With r2SCAN, we obtain for a Ga atom (neighbours O at 1.91, 1.92, 2.01 and 2.03 Å; H at 1.61 Å; nearest metal Ga at 2.93 Å; 1.61 Å from the defect) at an O vacancy holding two H (charge +2; as one H on metal and a hydroxyl; the missing O was bonded to 3 Ga; nearest metals Ga at 1.6 Å, Ga at 2.1 Å, Ga at 2.7 Å, Ga at 2.9 Å and In at 3.4 Å) in amorphous InGaZnO4 generated with a cooling rate of 3 K/ps (remark: not checked against measurements; a learned potential made the glass; includes a lasting rearrangement of the glass; without the cell's charged background, about 0.2 eV higher per unit of positive charge; with the core hole its sign may differ) an initial-state Ga 1s core-level binding energy shift relative to the Ga average in the defect-free film of 0.26 eV and a ΔEB(Ga 1s, initial state) with respect to the same site in the defect-free cell of -0.07 eV. With optB88-vdW//r2SCAN+rVV10, we obtain for the reaction O-[C3H9Si]* + AlCl3 → O-AlCl2* + [C3H9Si]Cl at a full inhibitor layer of (dimethylamino)trimethylsilane (bound by SiMe3(NMe2) + H* → SiC3H9* + C2H7N; 0.7 per nm²) on methylated a-SiO2 (SiOCH model) with 2.8 Si-CH3 and 1.4 OH per nm² (1.45 nm² of surface per supercell) (remark: not checked against measurements; one patch of a glass that a learned potential made; the slab may have a lower form) a transition-state level, with the zero of energy at the separated reactants of 0.03 eV, an activation barrier relative to the adsorbed state of 1.23 eV, an E(adsorbed products) − E(separated reactants) of -1.14 eV and a ΔE_rxn (separated reactants → separated products) of 0.08 eV. Calculations on cleavage fracture on a (0001) plane decorated with Ti_Ru substitutional defects in Ru (space group P63/mmc) (Γ_Ti = 3.95 nm⁻² (1 per 4 primitive 2D cells), cell charge q = 0, cleaved between atomic planes spaced by 2.13 Å) with r2SCAN yield an unrelaxed E_sep (opening δ = 2.2 Å) of 5.256 J/m² and a decohesion energy for complete rigid separation of 5.790 J/m².